Calculated properties

NiNbO4(0 0 1) surface in #12 (12.2 Å film) was studied in HSE06, where its calculated band gap E_g equals 0.0 eV. Within PET-OMAD-S (machine-learned potential), MgIn8 in I4/mmm (remark: doubtful: it relaxed to a cell whose proportions differ from the given one's by over 8%) is found to have an average volume per atom of 25 A^3/atom. Within HLE17, Cs3AgO in #194 is found to have a calculated band gap E_g of 2.2 eV. S substituting for O (next to 2 Cd and 2 Zn) in CdZn4O5 in Imm2 (1 in 15) was studied in HISS, where its calculated largest eigenvalue gap in the neighborhood of the Fermi level equals 2.652 eV and its calculated energy gap between occupied and unoccupied states equals 2.652 eV. Within r2SCAN, a Ba_{Hf} center in cubic hafnium(IV) nitride in #220 (1 in 12) is found to have an average bond length at the dopant site (8 nearest neighbors) of 2.685 Å and a change in cell volume per atom of 10.80 %. Sc2S2Se(1 0 0) surface in #71 (7.4 Å film) was studied in HSE12s, where its calculated direct band gap equals 2.218 eV. A (100) thin film of potassium manganese trifluoride (KMnF3) (about 9 Å thick, with H for the outermost F) was studied in PBEsol+DMFT, where its calculated band gap E_g equals 3.4 eV. MgGa3(1 1 1) surface in #221 (4.8 Å film) was studied in BEEF-vdW (remark: doubtful: the k-mesh, or the interpolation on it, may be too coarse), where its density of states N(E) averaged over approximately E_F ± 0.2 eV equals 0.415 states/eV per atom. Fe2InGa3Se8 in #5 was studied in PBEsol, where its average volume per atom equals 24 A^3/atom. Within rev-vdW-DF2, Sr3Zn3Ga(0 0 1) surface in #2 (14.6 Å film) is found to have a density of states N(E) averaged over approximately E_F ± 0.2 eV of 0.711 states/eV per atom. Within r2SCAN-L, a Zn_{Ge} center in Pd2Ge in #139 (1 in 8) is found to have a density of states N(E) averaged over approximately E_F ± 0.4 eV of 0.429 states/eV per atom. Sc2Ni5Cu5 in #47 was studied in r2SCAN, where its density of states N(E) averaged over approximately E_F ± 0.4 eV equals 0.690 states/eV per atom. A Vac_{Cu}[0] center (next to 5 Cu, 4 Ga and 2 Sc) in Sc3Cu6Ga5 in #12 (28-atom cell, from the pure elements) was studied in HSE06 (remark: doubtful: it includes the strain energy of another functional's geometry), where its defect formation energy equals 1.0 eV. A neutral S vacancy in a sheet of Hf3S3Se2Te (36-atom cell) was studied in AM05, where its calculated largest eigenvalue gap in the neighborhood of the Fermi level equals 0.848 eV and its calculated energy gap between occupied and unoccupied states equals 0.000 eV. Within HLE16, a Pt_{V} center in B-vanadium(V) oxide in #15 (8.33% Pt) is found to have a net spin magnetic moment per cell of 1 μB and a highest spin moment of any atom of 0.658 μB. The (001) surface of InCrO3 in Pnma (7.7 Å film) was studied in LDA+U (remark: not the ground state), where its ionization potential equals 5.6 eV.